{"compound": "In4AlAsP3Sb", "space_group": "P1, triclinic", "method": "PBEsol", "formation energy [eV/atom]": -0.22}
{"compound": "stannous sulfide", "space_group": "Pnma, orthorhombic", "expt.": "formation enthalpy -0.544 eV/atom", "method": "SevenNet-0 (machine-learned potential)", "formation energy [eV/atom]": -0.45}
{"compound": "Ga2Al2SiGeO10", "space_group": "P1, triclinic", "method": "PBE+D3(BJ)", "remark": "doubtful: it includes the strain energy of another functional's geometry", "formation energy [eV/atom]": -2.38}
{"compound": "Au2CuSn3", "space_group": "P-31m, trigonal", "method": "PET-OMat-S (machine-learned potential)", "formation energy [eV/atom]": -0.15}